Computed values

Formula, Symmetry, Case, Theory, Result
MnPt₅Ni₆, "Cmmm, No. 65", -, PBEsol+DMFT, largest long-lived d-shell local moment in the paramagnetic state 3.672 Bohr magnetons; instantaneous d-shell moment (maximum over sites) 3.817 Bohr magnetons
Ba₂NdCu₂NbO₈, "P4/mmm, No. 123", -, PBEsol+DMFT, largest long-lived d-shell local moment in the paramagnetic state 0.752 Bohr magnetons; instantaneous d-shell moment (maximum over sites) 0.920 Bohr magnetons
Bi₄V₂O₁₁, "P1̄, No. 2", "neutral vacant O site (site 5 of 6), 34-atom simulation cell", PBEsol+DMFT, largest long-lived d-shell local moment in the paramagnetic state 1.941 Bohr magnetons; instantaneous d-shell moment (maximum over sites) 2.201 Bohr magnetons
Ti₂Ga₅, "P4/mbm, No. 127", "(100) slab, 4.5 Å thick layer", PBEsol+DMFT, largest long-lived d-shell local moment in the paramagnetic state 0.556 Bohr magnetons; instantaneous d-shell moment (maximum over sites) 1.730 Bohr magnetons; QP mass enhancement 1.328
Cu₂InFeSe₄, "I4̄2m, No. 121", "(100) slab, 11.3 Å thick layer", PBEsol+DMFT, largest long-lived d-shell local moment in the paramagnetic state 3.147 Bohr magnetons; instantaneous d-shell moment (maximum over sites) 3.260 Bohr magnetons
InNiBi, "F4̄3m, No. 216", "(110) slab, 6.7 Å thick layer", PBEsol+DMFT, largest long-lived d-shell local moment in the paramagnetic state 0.079 Bohr magnetons; instantaneous d-shell moment (maximum over sites) 0.964 Bohr magnetons; QP mass enhancement 1.213
In₂MnTeO₈, "Cmmm, No. 65", -, PBEsol+DMFT, largest long-lived d-shell local moment in the paramagnetic state 3.005 Bohr magnetons; instantaneous d-shell moment (maximum over sites) 3.198 Bohr magnetons
MnPt₃, "P6₃/mmc, No. 194", "Cr atom occupying a Mn lattice site, x_Cr = 16.7%", PBEsol+DMFT, largest long-lived d-shell local moment in the paramagnetic state 3.873 Bohr magnetons; instantaneous d-shell moment (maximum over sites) 3.990 Bohr magnetons